DFT results

ScFeAsTe (space group P3m1, #156) by r2SCAN -> energy lowering from the most stable collinear to a non-collinear spin structure 0.0 meV per magnetic atom, noncollinear stabilization energy with the crystal structure held fixed 0.0 meV per magnetic atom, energy gain of noncoplanar order over the lowest coplanar or collinear state 0.0 meV per magnetic atom, energy gain ΔE of the lowest spin order identified, collinear or noncollinear, vs. the candidate's own order 0.0 meV per magnetic atom, resultant moment per magnetic site with spin orientations relaxed 0.00 μ_B, net magnetization after relaxing the spin orientations 0.00 T
Cs2Ag4CdFe6F26 (space group R-3m) by r2SCAN -> energy lowering from the most stable collinear to a non-collinear spin structure 10.6 meV per magnetic atom, noncollinear stabilization energy with the crystal structure held fixed 11.6 meV per magnetic atom, energy gain of noncoplanar order over the lowest coplanar or collinear state 0.0 meV per magnetic atom, energy gain ΔE of the lowest spin order identified, collinear or noncollinear, vs. the candidate's own order 11.0 meV per magnetic atom, angle between the nearest non-collinear spins 120 °, resultant moment per magnetic site with spin orientations relaxed 0.00 μ_B
CuFe2GeC2O4F12 (space group C2/c) by r2SCAN+rVV10 -> energy lowering from the most stable collinear to a non-collinear spin structure 8.1 meV per magnetic atom, noncollinear stabilization energy with the crystal structure held fixed 7.4 meV per magnetic atom, energy gain of noncoplanar order over the lowest coplanar or collinear state 0.0 meV per magnetic atom, energy gain ΔE of the lowest spin order identified, collinear or noncollinear, vs. the candidate's own order 8.1 meV per magnetic atom, angle between the nearest non-collinear spins 127 °, resultant moment per magnetic site with spin orientations relaxed 1.36 μ_B
FeF3 (iron(III) fluoride) (space group P6/mmm, #191) by r2SCAN -> energy lowering from the most stable collinear to a non-collinear spin structure 11.6 meV per magnetic atom, noncollinear stabilization energy with the crystal structure held fixed 12.8 meV per magnetic atom, energy gain of noncoplanar order over the lowest coplanar or collinear state 0.0 meV per magnetic atom, energy gain ΔE of the lowest spin order identified, collinear or noncollinear, vs. the candidate's own order 11.6 meV per magnetic atom, angle between the nearest non-collinear spins 120 °, resultant moment per magnetic site with spin orientations relaxed 0.00 μ_B
MnFe2O4 (space group P3m1) by r2SCAN+U+rVV10 -> energy lowering from the most stable collinear to a non-collinear spin structure 0.0 meV per magnetic atom, noncollinear stabilization energy with the crystal structure held fixed 0.0 meV per magnetic atom, energy gain of noncoplanar order over the lowest coplanar or collinear state 0.0 meV per magnetic atom, energy gain ΔE of the lowest spin order identified, collinear or noncollinear, vs. the candidate's own order 0.0 meV per magnetic atom, resultant moment per magnetic site with spin orientations relaxed 0.00 μ_B, net magnetization after relaxing the spin orientations 0.00 T
FeMoO4 (iron(II) molybdate) (space group I41md, #109) by r2SCAN+U -> energy lowering from the most stable collinear to a non-collinear spin structure 3.5 meV per magnetic atom, noncollinear stabilization energy with the crystal structure held fixed 4.2 meV per magnetic atom, energy gain of noncoplanar order over the lowest coplanar or collinear state 0.0 meV per magnetic atom, energy gain ΔE of the lowest spin order identified, collinear or noncollinear, vs. the candidate's own order 5.9 meV per magnetic atom, angle between the nearest non-collinear spins 56 °, resultant moment per magnetic site with spin orientations relaxed 0.00 μ_B
Ca2Cu3Mn3Ti2Tc6O24 (space group R-3) by r2SCAN+U -> energy lowering from the most stable collinear to a non-collinear spin structure 8.1 meV per magnetic atom, noncollinear stabilization energy with the crystal structure held fixed 12.2 meV per magnetic atom, energy gain of noncoplanar order over the lowest coplanar or collinear state 0.0 meV per magnetic atom, energy gain ΔE of the lowest spin order identified, collinear or noncollinear, vs. the candidate's own order 12.0 meV per magnetic atom, angle between the nearest non-collinear spins 120 °, resultant moment per magnetic site with spin orientations relaxed 0.75 μ_B
Ag11Mg11Fe3AlO3F39 (space group P1, #1) by r2SCAN -> energy lowering from the most stable collinear to a non-collinear spin structure 21.3 meV per magnetic atom, noncollinear stabilization energy with the crystal structure held fixed 16.8 meV per magnetic atom, energy gain of noncoplanar order over the lowest coplanar or collinear state 0.0 meV per magnetic atom, energy gain ΔE of the lowest spin order identified, collinear or noncollinear, vs. the candidate's own order 21.3 meV per magnetic atom, angle between the nearest non-collinear spins 121 °, energy of the FM state above the lowest magnetic order (collinear or noncollinear) 338 meV per magnetic atom
Li8Mn3Ge4O15 (space group Cm, #8) by r2SCAN+U -> energy lowering from the most stable collinear to a non-collinear spin structure 16.8 meV per magnetic atom, noncollinear stabilization energy with the crystal structure held fixed 14.9 meV per magnetic atom, energy gain of noncoplanar order over the lowest coplanar or collinear state 0.0 meV per magnetic atom, energy gain ΔE of the lowest spin order identified, collinear or noncollinear, vs. the candidate's own order 16.8 meV per magnetic atom, angle between the nearest non-collinear spins 120 °, resultant moment per magnetic site with spin orientations relaxed 0.00 μ_B
LaMn2Si2 (space group I4/mmm, #139) by r2SCAN -> energy lowering from the most stable collinear to a non-collinear spin structure 45.6 meV per magnetic atom, noncollinear stabilization energy with the crystal structure held fixed 39.4 meV per magnetic atom, energy gain of noncoplanar order over the lowest coplanar or collinear state 0.0 meV per magnetic atom, energy gain ΔE of the lowest spin order identified, collinear or noncollinear, vs. the candidate's own order 45.6 meV per magnetic atom, angle between the nearest non-collinear spins 110 °, resultant moment per magnetic site with spin orientations relaxed 1.98 μ_B
BaHg3Sc2Ru2O12 (space group Pn-3, #201) by r2SCAN+rVV10 -> energy lowering from the most stable collinear to a non-collinear spin structure 2.3 meV per magnetic atom, noncollinear stabilization energy with the crystal structure held fixed 2.6 meV per magnetic atom, energy gain of noncoplanar order over the lowest coplanar or collinear state 0.0 meV per magnetic atom, energy gain ΔE of the lowest spin order identified, collinear or noncollinear, vs. the candidate's own order 6.7 meV per magnetic atom, angle between the nearest non-collinear spins 96 °, resultant moment per magnetic site with spin orientations relaxed 0.00 μ_B
Mn2Rh3O7(OH) (space group Cm, #8) by r2SCAN -> energy lowering from the most stable collinear to a non-collinear spin structure 21.2 meV per magnetic atom, noncollinear stabilization energy with the crystal structure held fixed 20.0 meV per magnetic atom, energy gain of noncoplanar order over the lowest coplanar or collinear state 0.0 meV per magnetic atom, energy gain ΔE of the lowest spin order identified, collinear or noncollinear, vs. the candidate's own order 21.2 meV per magnetic atom, angle between the nearest non-collinear spins 121 °, resultant moment per magnetic site with spin orientations relaxed 0.00 μ_B